Within SG4, Ba2ZnAu (space group P3m1) is found to have a density of states within about 0.2 eV of the Fermi level of 1.067 states/eV per atom, a Drude plasma energy (mean over directions) of 2.740 eV, a Drude plasma energy (in the basal plane) of 2.718 eV, a Drude plasma energy (along c) of 2.785 eV, a resistivity times mean free path, ρλ (mean over directions) of 20.44 10⁻¹⁶ Ω m² and a resistivity times mean free path, ρλ (in the basal plane) of 21.83 10⁻¹⁶ Ω m².

Within HSE06, trigonal Pb2GeSn (space group P3m1, #156) is found to have a density of states within about 0.2 eV of the Fermi level of 0.113 states/eV per atom, a shear modulus (Hill average) of 18.29 GPa, a Young's modulus (Hill average) of 47.26 GPa, an elastic constant C11 of 62.95 GPa, an elastic constant C12 of 28.89 GPa and an elastic constant C13 of 21.43 GPa.